DFT results

| Crystal | Space group | System | Functional | Remark | Result |
|---|---|---|---|---|---|
| LaCdSi | P6₃/mmc, #194 | - | PET-OMat-S (machine-learned potential) | - | elastic stiffness coefficient c44 50.96 GPa; Hill-averaged Poisson ratio 0.255; polycrystalline P-wave velocity 4.176 km/s; transverse wave speed c_T in a polycrystalline solid 2.395 km/s; Debye temperature derived from elastic moduli 270.9 K |
| Cd₂Zn₃S₃Se₂ | R3m, #160 | - | r²SCAN | - | direction-averaged hole mass m_h (harmonic mean) 0.436 m_0 |
| SrCaMo₂O₈ | I4̄, #82 | - | SG4 | - | electron effective mass 2.65 m_0 |
| AuGaSe₂ | P4₂/m, #84 | +2% biaxial strain in the (110) plane, other dimensions held | HSE06 | - | calculated band-gap energy 3.33 eV |
| Rb₃AsSe₄ | I4̄3m, #217 | - | BEEF-vdW | - | calculated band-gap energy 1.34 eV |
| CaPt2Sn | P4/mmm | - | LDA | - | V/N 18.2 Å³ per atom |
| MgLi2SnSSe3 | Cm | - | HSE06 | - | electron effective mass 0.28 m_0 |
| Ti₂V₂Au | I4/mmm, #139 | - | r²SCAN | - | resistivity ρ at 300 K 50.8 μΩ-cm |
| Ru3Zn | P4/mmm | - | LDA | doubtful: it includes the strain energy of another functional's geometry | formation energy per atom 0.07 eV/atom |
| Hf₂ZrS₂Se₄ | C2/m, #12 | - | HSE06+D3(BJ) | - | calculated band-gap energy 0.92 eV |
| Ir4BiSb3P4 | P1 | - | PET-OMat-S (machine-learned potential) | - | G_Hill 83.95 GPa; aggregate Young's modulus Y (VRH) 210.5 GPa; maximum zone-centre phonon frequency ω_max of the modelled cell 461.3 cm⁻¹; E_mix (ref. IrSbP and IrBiP, both P21/c) 7.062 meV/atom; Hill-averaged Poisson ratio 0.254; polycrystalline P-wave velocity 4.918 km/s |
| Ba₂SrCaS₄ | P2/m, #10 | +2.25% uniaxial strain along [100], other dimensions held | PET-OMAD-S (machine-learned potential) | - | strain energy E_s 3.436 meV/atom; uniaxial stress (+ tensile, − compressive) 1.696 GPa |
| NaAlS₂ | C2, #5 | on the lattice of NaAlSe2 | r²SCANh | - | calculated direct band gap 4.325 eV |
| SrTe₃ | P4/mbm, #127 | - | HSE06 | doubtful: the cell's symmetry or starting geometry may have kept it from a lower structure | formation energy per atom -0.87 eV/atom |
| Ca2Mg4SSe5 | P-1 | - | r²SCAN | - | ε_∞ (isotropic average) 5.458; directionally averaged long-wavelength refractive index 2.336 |
| Hf2TiSi6 | C222 | - | SevenNet-0 (machine-learned potential) | - | lowest Γ-point phonon frequency excluding acoustic modes (imaginary reported as negative) 87.97 cm⁻¹ |